{"formula": "RbMn2AlO6", "sg": "P-31m", "xc": "HSE06", "computed bandgap [eV]": 4.15}
{"formula": "triclinic SrY2BeO5", "sg": "#2", "xc": "r2SCAN", "volume [Å3/atom]": 13.7}